Calculated properties

compound & space group & case & theory & remark & result \\
\hline
indium aluminum phosphide (InAl2P3) & Cmc21 & -2.25% biaxial strain in the (001) plane, other dimensions held & PBE & - & mean distance to the nearest neighbour 2.372 Å; shortest distance from Al to its first shell of neighbours 2.337 Å; longest distance from Al to its first shell of neighbours 2.372 Å \\
CuRh2Se4 & Fd-3m & +1% biaxial strain in the (110) plane, other dimensions held & PBE & doubtful: the average over energy may be far from the value at the Fermi level itself, and can even change the other way & density of states within about 0.4 eV of the Fermi level 0.453 states/eV per atom \\